Y2Ni4CuP3 [P-4m2, no. 115], neutral missing Cu atom, 40-atom simulation cell; HSE06; mean density of states in a window of roughly ±0.4 eV centred on E_F 0.316 states/eV per atom